Simulation summary

- Nb2Ti3W3N8 (P3m1), +3% biaxial strain in the (0001) plane, other dimensions held: DFT (r2SCAN) ⟨dNN⟩ 2.195 Å, minimum first-shell distance around W 2.164 Å, longest W–neighbour distance in the first coordination sphere 2.221 Å